First-principles data

Crystal; Symmetry; System; Functional; Remark; Result
Ge(100)-(2×1)-H phase with all dimers doubly occupied as H–Ge–Ge–H; -; "band of the antisymmetric C-H stretch of CH3 bonded to N (the lower in wavenumber of 2 such; 9 modes per cell) at the reacting site after the step Ge-H* + Hf(NMe2)4 → Ge-Hf(NMe2)3* + HNMe2, A_cell = 1.3 nm²"; GGA-PBEsol; "not checked against measurements; the product may have lower forms"; infrared intensity I_⊥ (per cell, field perpendicular to the surface plane) 94 km/mol
Cd3In; Pm-3m; -; TASK; "not checked against measurements; the lattice has imaginary phonons at 295 K in one or more functionals"; "specific Sharvin conductance, (001) plane 0.881 ×10¹⁵ S/m²; specific Sharvin conductance, (110) plane 0.876 ×10¹⁵ S/m²; specific Sharvin conductance, (111) plane 0.865 ×10¹⁵ S/m²; ballistic conductance per area, mean over all planes 0.873 ×10¹⁵ S/m²"